Calculations on initially bare tetragonal SrTiO3(001), TiO2-ended, after replacing 9.9 O per nm² by S (1.21 nm² surface cell) with r2SCAN+rVV10 (remark: a rebuilt layer, which a real surface needn't reach) yield a mean Bader charge (added S bonded to 3 Sr and 2 Ti, with at least one of those over 0.6 Å above it) of -1.26 e, a mean S-Sr bond length (added S bonded to 3 Sr and 2 Ti, with at least one of those over 0.6 Å above it) of 3.022 Å and a mean S-Ti bond length (added S bonded to 3 Sr and 2 Ti, with at least one of those over 0.6 Å above it) of 2.515 Å.

With r2SCAN+rVV10, we obtain for initially bare NiSi(010), in the setting Pnma, whose b is the shortest axis, after adsorbing 28.3 F per nm² (1.13 nm² cell) (remark: a rebuilt layer, which a real surface needn't reach; the starting surface has a lower form) a mean Bader charge (added F bonded to 1 Si) of -0.85 e and a mean F-Si bond length (added F bonded to 1 Si) of 1.575 Å.

Calculations on bare GaN(10-10) following fluorine adsorption, 8.1 × 10¹⁴ cm⁻² F added (0.99 nm² surface cell) with r2SCAN+rVV10 (remark: a rebuilt layer, which a real surface needn't reach) yield a mean Bader charge (added F bonded to 2 Ga) of -0.77 e and a mean F-Ga bond length (added F bonded to 2 Ga) of 1.945 Å.